Calculated properties

HSE gives interstitial Ti in diamond cubic Si (Fd-3m) (in the lowest form on its migration path) (remark: the same calculation in r2SCAN missed its lab check) a relaxation volume (charge 0) of 5.6 Å³.

HSE gives substitutional technetium on the aluminum site (Tc(Al)) in wurtzite aluminium nitride (lowest formation energy configuration for each q) (remark: not checked against measurements) a relaxation volume (charge +2, Fermi level at the valence band top) of 4.5 Å³, a relaxation volume (charge +2, Fermi level at the conduction band bottom) of 18.4 Å³, a slope of the formation energy with tensile biaxial strain in the (001) plane (charge +2, Fermi level at the valence band top) of 64 meV/% and a slope of the formation energy with tensile strain under uniaxial stress along [100] (charge +2, Fermi level at the valence band top) of 23 meV/%.

r²SCAN predicts that substitutional silicon on the hafnium site (Si(Hf)) in polar orthorhombic hafnium(IV) oxide (Pca21) (lowest formation energy configuration for each q) (remark: not checked against measurements) has a relaxation volume (charge +1, Fermi level at the valence band top) of -2.4 Å³ and a relaxation volume (charge +1, Fermi level at the conduction band bottom) of -0.7 Å³.

r²SCAN predicts that hydrogen interstitial migration in vanadium(III) nitride (P-6m2) (highest TS for 3D diffusion, H coordination: 1 N, off-lattice host N) (remark: rough, from a coarse k-mesh) has a relaxation volume of 3.9 Å³.

GGA-PBEsol gives interstitial Na in C (Fd-3m) (in the lowest form on its migration path) (remark: the same calculation in r2SCAN missed its lab check) a relaxation volume (charge +1, Fermi level at the valence band top) of 13.8 Å³ and a relaxation volume (charge +1, Fermi level at the conduction band bottom) of 14.6 Å³.

DD-r2SCAN gives substitutional sodium on the indium site (Na(In)) in bixbyite diindium trioxide (lowest formation energy configuration for each q) (remark: not checked against measurements) a relaxation volume (charge -2, Fermi level at the valence band top) of 5.4 Å³, a relaxation volume (charge -2, Fermi level at the conduction band bottom) of -6.0 Å³, a slope of the formation energy with tensile biaxial strain in the (001) plane (charge -2, Fermi level at the valence band top) of -62 meV/%, a slope of the formation energy with tensile strain under uniaxial stress along [110] (charge -2, Fermi level at the valence band top, minimum over orientations) of -29 meV/% and a slope of the formation energy with tensile strain under uniaxial stress along [110] (charge -2, Fermi level at the valence band top, maximum over orientations) of -13 meV/%.

r²SCAN gives a lattice vacancy adjacent to an interstitial oxygen atom (Va(Ge)–O(i)) in α-germanium (lowest formation energy configuration for each q) a relaxation volume (charge -2, Fermi level at the valence band top) of -7.7 Å³, a relaxation volume (charge -2, Fermi level at the conduction band bottom) of -22.6 Å³, a slope of the formation energy with tensile biaxial strain in the (001) plane (charge -2, Fermi level at the valence band top, minimum over orientations) of -4 meV/%, a slope of the formation energy with tensile biaxial strain in the (001) plane (charge -2, Fermi level at the valence band top, maximum over orientations) of 144 meV/%, a slope of the formation energy with tensile strain under uniaxial stress along [110] (charge -2, Fermi level at the valence band top, minimum over orientations) of -2 meV/% and a slope of the formation energy with tensile strain under uniaxial stress along [110] (charge -2, Fermi level at the valence band top, maximum over orientations) of 140 meV/%.

RPBE gives vanadium at a substitutional site in α-titanium (remark: the same calculation in PBEsol missed its lab check) a relaxation volume of -3.9 Å³, a slope of the formation energy with tensile biaxial strain in the (001) plane of 37 meV/% and a slope of the formation energy with tensile strain under uniaxial stress along [100] of 11 meV/%.

r²SCAN gives an interstitial fluorine atom (F(i)) in platinum dialuminide (Fm-3m) (most favorable position, F surrounded by 2 Al and 1 Pt atoms) (remark: rough, from a coarse k-mesh) a relaxation volume of 13.4 Å³.

r²SCAN predicts that an interstitial gold atom (Au(i)) in zinc-blende Si0.5Ge0.5 (ordered alloy, lowest-energy configuration along the migration path) (remark: a rival form or path lies close; not checked against measurements) has a relaxation volume (charge +1, Fermi level at the valence band top) of 21.0 Å³ and a relaxation volume (charge +1, Fermi level at the conduction band bottom) of 18.2 Å³.

HSE gives interstitial B in BN (F-43m) (in its lowest form at each charge) (remark: not checked against measurements) a relaxation volume (charge 0) of 12.3 Å³, a slope of the formation energy with tensile biaxial strain in the (001) plane (charge 0, minimum over orientations) of -578 meV/%, a slope of the formation energy with tensile biaxial strain in the (001) plane (charge 0, maximum over orientations) of -297 meV/%, a slope of the formation energy with tensile strain under uniaxial stress along [110] (charge 0, minimum over orientations) of -292 meV/% and a slope of the formation energy with tensile strain under uniaxial stress along [110] (charge 0, maximum over orientations) of -106 meV/%.

r²SCAN predicts that substitutional scandium on the magnesium site (Sc(Mg)) in rock-salt magnesium monoxide (lowest formation energy configuration for each q) (remark: not checked against measurements) has a relaxation volume (charge 0) of 6.4 Å³.

r²SCAN predicts that magnesium at a substitutional site (Mg(Ru)) in hcp elemental ruthenium (remark: the same calculation in PBEsol missed its lab check) has a relaxation volume of 2.4 Å³, a slope of the formation energy with tensile biaxial strain in the (001) plane of -27 meV/% and a slope of the formation energy with tensile strain under uniaxial stress along [100] of -10 meV/%.

GGA-PBEsol predicts that an interstitial gallium atom (Ga(i)) in rutile germanium(IV) oxide (at the global minimum of its migration energy profile) (remark: a rival form or path lies close; not checked against measurements) has a relaxation volume (charge +3, Fermi level at the valence band top) of 21.1 Å³ and a relaxation volume (charge +3, Fermi level at the conduction band bottom) of 45.8 Å³.

r²SCAN gives substitutional bromine on the oxygen site (Br(O)) in corundum (aluminum(III) oxide) (lowest formation energy configuration for each q) (remark: not checked against measurements) a relaxation volume (charge +1, Fermi level at the valence band top) of 16.6 Å³, a relaxation volume (charge +1, Fermi level at the conduction band bottom) of 24.6 Å³, a slope of the formation energy with tensile biaxial strain in the (001) plane (charge +1, Fermi level at the valence band top) of -322 meV/%, a slope of the formation energy with tensile strain under uniaxial stress along [100] (charge +1, Fermi level at the valence band top, minimum over orientations) of -136 meV/% and a slope of the formation energy with tensile strain under uniaxial stress along [100] (charge +1, Fermi level at the valence band top, maximum over orientations) of -103 meV/%.

RPBE gives O trapped at a vacancy in Co (P63/mmc) (ferromagnetic, O next to 5 Co) (remark: rough, from a coarse k-mesh) a relaxation volume of 4.0 Å³.